Compound & System & Functional & Remark & ETS − [E(neutral passivated site) + E(HCl, gas)] [eV] \\
\hline
Ge dangling bond back-bonded to two Ge and one O near the GeO2/Ge(001) interface & 0.9 Å into the Ge from interface 1, total charge 0, reaction: among the atoms of Ge-H + HCl, a step that breaks Ge-H and O-H and forms Ge-Cl and H-H & RPBE & one path at one site in one model; a more direct path may be much lower; not checked against measurements & 2.22 \\